Calculations on a (110) slab of FeNiZn2 (P4/mmm, No. 123) (7.4 Å thick) with r2SCAN+rVV10 yield a work function of 4.55 eV.
Calculations on an As-on-Sn substitution in herzenbergite (tin monosulfide) (site fraction 1/16) with DFT-r2SCAN yield a lattice constant a of 11.47 Å, a length of lattice vector b of 3.908 Å, a c-axis lattice parameter of 4.509 Å, an avg. dopant–NN distance (3 neighbors) of 2.465 Å and a ΔV/V (per-atom volumes) of -1.478 %.
Calculations on Ti5In4Al (P4/mmm, No. 123) with SevenNet-l3i5 (machine-learned potential) yield an E_f of -0.25 eV atom⁻¹.
Calculations on a Si-on-W substitution in WAl12 (Im-3, No. 204) (site fraction 1/4) with DFT-HSE06 yield a substitution energy E_sub of 2.63 eV.
Calculations on a neutral Pt vacancy (next to 6 Al and 3 U) in UPtAl (P-62m) (27-atom cell, from the pure elements) with DFT (LDA) (remark: doubtful: it includes the strain energy of another functional's geometry) yield a defect formation energy of 3.92 eV.
With DFT-r2SCAN, we obtain for HfTaPt2Si2 (Pmn21, No. 31) a mean nearest-neighbour (NN) distance of tantalum for a coordination number of 15 of 2.996 Å.
With DFT-PBEsol, we obtain for a (110) slab of Tl2ReCl2Br4 (C2/m, No. 12) (11.5 Å thick) (remark: not the ground state) a magnetization M of 0.33 Bohr magnetons per atom.
Calculations on ScHfAg4 (P4/mmm, No. 123) with DFT-HSE06 (remark: doubtful: it includes the strain energy of another functional's geometry) yield an E_f of -0.15 eV atom⁻¹.
With DFT-r2SCAN, we obtain for a (101) slab of IrNiSn4 (P4/mmm, No. 123) (7.2 Å thick) a work function of 4.33 eV.
Calculations on dizirconium carbide (Zr2C) (R-3m, No. 166) with MS0 yield an electronic density of states near the Fermi level (within about 0.2 eV) of 0.535 states/eV per atom and a Fermi velocity averaged over the Fermi surface of 3.970 10⁵ m/s.
Calculations on AlGeS3 (P-31m) with PBEsol+D3(BJ) (remark: doubtful: it includes the strain energy of another functional's geometry) yield an E_f of -0.80 eV atom⁻¹.
Calculations on a (010)-oriented slab of AcLaS4 (film thickness ~8 Å, plane indexed on the ordered lattice) with DFT-PBEsol yield an electron affinity of 2.95 eV.
Calculations on W substituting for In in rock-salt InP (Fm-3m) (1 in 16) with rVV10 (remark: doubtful: it includes the strain energy of another functional's geometry) yield a substitution energy E_sub of 0.14 eV.
With AM05, we obtain for the neutral Cu vacancy (site 1 of 2) in YCuAl2 (C2/m, No. 12) (36-atom simulation cell) an electronic density of states near the Fermi level (within about 0.4 eV) of 0.550 states/eV per atom.
Calculations on a neutral Ta vacancy in Ti4TaGe3 (I4/mcm) (32-atom cell, from the pure elements) with DFT-HSE06 (remark: doubtful: it includes the strain energy of another functional's geometry) yield a defect formation energy of 2.10 eV.
With DFT-r2SCAN, we obtain for Sb2SnTe3Se2 (P1, No. 1) (remark: doubtful: it includes the strain energy of another functional's geometry) an enthalpy of mixing ΔH_mix from the P1 end members Sb2SnSe5 and Sb2SnTe5 of -9.183 meV/atom.
Calculations on neutral La on the Mn site in LaMn2Rh3 (P6/mmm, No. 191) (36-atom simulation cell) with EV93 yield an electronic density of states near the Fermi level (within about 0.4 eV) of 0.698 states/eV per atom, a spin polarisation in the vicinity of the Fermi level of 15.09 %, a net spin magnetization integrated over the cell of 40.28 μB and a highest spin magnetic moment among all atomic sites of 3.457 μB.
With DFT-PBEsol, we obtain for Hf3WO8 (P2) an electronic density of states near the Fermi level (within about 0.4 eV) of 0.516 states/eV per atom.
With PBEsol+DMFT, we obtain for a (11-20) slab of LaRuCo2 (R3m, No. 160) (4.1 Å thick) a calculated energy band gap of 0.00 eV.
Calculations on the (001) surface of V11Mo (Immm) (12.6 Å film) with DFT-r2SCAN yield an average nearest-neighbor distance of 2.516 Å, an extent of the slab's atomic coordinates along the surface normal of 10.51 Å and a smallest interatomic separation of 2.466 Å.
Calculations on InAl2As3 (Cc, No. 9) with DFT (LDA) yield an electron effective mass of 0.06 mₑ.
With DFT-r2SCAN, we obtain for Co3Al2B2 (Cmmm, No. 65) a calculated energy band gap of 0.00 eV.
With DFT-HSE06, we obtain for Zr5Si3N (P63/mcm) an electronic density of states near the Fermi level (within about 0.4 eV) of 0.327 states/eV per atom.
With vdW-DF, we obtain for HfTi2Bi (P21/m, No. 11) a calculated energy band gap of 0.00 eV.
With GFN1-xTB (tight binding), we obtain for a Ni-on-In substitution in Ti3InS6 (R-3, No. 148) (site fraction 1/4) an electronic density of states near the Fermi level (within about 0.4 eV) of 2.046 states/eV per atom.
Calculations on the neutral Li vacancy in RbLiCdS2 (C2/m, No. 12) (30 atoms per supercell, pure elements as reference) with DFT-r2SCAN yield a defect formation energy of 3.59 eV.
Calculations on TiPo (P63/mmc, No. 194) with LDA (VWN) yield an electronic density of states near the Fermi level (within about 0.2 eV) of 0.879 states/eV per atom and a Fermi velocity averaged over the Fermi surface of 1.921 10⁵ m/s.
Calculations on the (001) surface of Zn2ZrGe2 (Cmcm) (5.7 Å film) with r2SCAN+SOC (remark: doubtful: it includes the strain energy of another functional's geometry) yield a surface energy of 1.40 J m-2.
With HISS+SOC, we obtain for a (11-20) film of BaCdOS (about 8 Å thick (on the ordered crystal's own axes), with Pb for the outermost Ba) a calculated energy band gap of 3.79 eV.
With DFT-HSE06, we obtain for a Te-on-Sb substitution (site 3 of 3) in In8As3Sb5 (P-1, No. 2) (20% Te substitution) an electronic density of states near the Fermi level (within about 0.4 eV) of 0.402 states/eV per atom.
With DFT (LDA), we obtain for a (100) slab of VNi2Ga (I4/mmm, No. 139) (5.9 Å thick) an electronic density of states near the Fermi level (within about 0.2 eV) of 1.082 states/eV per atom.
Calculations on a Mg-on-Zn substitution in BaSrPd2Zn2 (P-3m1, No. 164) (site fraction 1/8) with DFT-HSE06 yield an electronic density of states near the Fermi level (within about 0.4 eV) of 0.343 states/eV per atom.